{"formula": "gaseous SnF4(PMe3)⁺", "case": "doublet, cation of: tetrafluoro(trimethylphosphine)tin", "xc": "ωB97X-D3(BJ)", "largest fluorine–tin–phosphorus bond angle [°]": 179}